According to PBEsol+SOC, tetragonal BaCrNiAs2 (I-4m2) has a magnetic moment per atom of 0.40 μB/atom.
According to SCAN, PdCu (P-6m2) has an average DOS within approximately ±0.2 eV of the Fermi level of 0.459 states/eV per atom and a Fermi velocity averaged over the Fermi surface of 6.640 10⁵ m/s.
According to PBEsol, NiRu3Cu8 (P-3m1) has a lowest zone-centre optic mode frequency (negative when imaginary) of 105.0 1/cm.
According to MACE-MPA-0 (machine-learned potential), TiTaCr4 (F-43m) (-1% biaxial strain in the (110) plane) has a volume per atom of 13.6 A^3/atom.
At the HSE06+BSE level, monoclinic ZnCd2C3N6 (C2/m) (under biaxial strain of +1% in the (010) plane) shows a refractive index n at 589 nm with electron-hole interaction of 2.183.
At the PBEsol+U level, rhombohedral ordered Cd0.25Zn0.75O (R-3m) shows an electron band mass of 0.16 m₀.
According to PBEsol, tetragonal SrAuZnSi2 (I-4m2) has an intrinsic resistivity at 300 K of 15.6 μΩ cm.
According to PBEsol, chalcopyrite silver selenogallate (ε_[110] = +0.8%, uniaxial) has a lowest zone-centre optic mode frequency (negative when imaginary) of 24.58 1/cm.
According to MACE-MPA-0 (machine-learned potential), rhombohedral WNi3 (R-3m) has a volume per atom of 12.0 A^3/atom.
At the HSE06 level, Ag2SCl6 (C2/m) shows a volume per atom of 24.6 A^3/atom.
According to PBEsol+DMFT, rock-salt VC (Fm-3m) has a max. long-lived d moment (PM state) of 0.126 μ_B, a highest instantaneous on-site magnetic moment of the d electrons of 1.723 μ_B and a QP mass enhancement of 1.181.
At the r2SCAN+D3(BJ) level, monoclinic TiZrSnS2Se4 (Cm) shows a formation energy per atom of -1.14 eV atom⁻¹.